Computed values

PET-OMat-S (machine-learned potential) gives Be2PbS3 (P-3m1, No. 164) a minimum optical phonon frequency ω_min at the Γ point (imaginary modes negative) of -224.5 1/cm.